[a mean-field microkinetic model on RPBE//rev-vdW-DF2 (worse than guessing on published processes)] thermal atomic layer deposition of Mo on Mo(110) from MoBr4 and H2, with MoBr4 dosed first, doses: 10 Pa for 2 s then 100 Pa for 10 s, with 5 s purges (remark: this model missed its lab check; no growth of Mo; that may be false, as this functional puts deposition too far uphill): net growth per cycle of molybdenum at a deposition temperature of 100 °C = 0.00 atoms/nm², net growth per cycle of molybdenum at a deposition temperature of 200 °C = 0.00 atoms/nm², net growth per cycle of molybdenum at a deposition temperature of 300 °C = 0.00 atoms/nm²
[a mean-field microkinetic model on r2SCAN+rVV10//rev-vdW-DF2 (worse than guessing on published processes)] thermal ALD of MoSi2 on Si-terminated tetragonal MoSi2(112) using MoBr4 and then SiH3Cl, doses: 10 Pa for 2 s then 100 Pa for 10 s, with 5 s purges (remark: this model missed its lab check; growth from the precursor alone may be false; some by-products' volatility is assumed; no growth of MoSi2; that may be false, as this functional puts deposition too far uphill): net growth per cycle of molybdenum at a deposition temperature of 100 °C = 0.00 atoms/nm², net growth per cycle of silicon at a deposition temperature of 100 °C = 0.00 atoms/nm², net growth per cycle of molybdenum at a deposition temperature of 300 °C = 0.042 atoms/nm², net growth per cycle of silicon at a deposition temperature of 300 °C = 0.026 atoms/nm²
[a mean-field microkinetic model on r2SCAN+rVV10//rev-vdW-DF2 (worse than guessing on published processes)] thermal atomic layer deposition of Mo3Si from MoO2Cl2 followed by Si2H6 on the Si-terminated Mo3Si(110) surface, doses: 10 Pa for 2 s then 100 Pa for 10 s, with 5 s purges (remark: this model missed its lab check; some by-products' volatility is assumed; saturation is unsure, as dense layers rebuild the surface; no growth of Mo3Si, with solid SiO2 favoured; that may be false, as this functional puts deposition too far uphill; not yet steady): net growth per cycle of molybdenum at a deposition temperature of 100 °C = 0.00 atoms/nm², net growth per cycle of silicon at a deposition temperature of 100 °C = 0.0095 atoms/nm², net growth per cycle of molybdenum at a deposition temperature of 200 °C = 0.00 atoms/nm², net growth per cycle of silicon at a deposition temperature of 200 °C = 0.00 atoms/nm²